First-principles data

At the DFT-HSE06 level, neutral vanadium on the Ga site in VMnGa in I4mm (calculated in a cell of 27 atoms) shows a mean density of states in a window of roughly ±0.4 eV centred on E_F of 0.462 states/eV per atom.

According to LAK, HfWN2 in P-6 (remark: doubtful: it includes the strain energy of another functional's geometry) has a heat of formation of -1.06 eV atom⁻¹.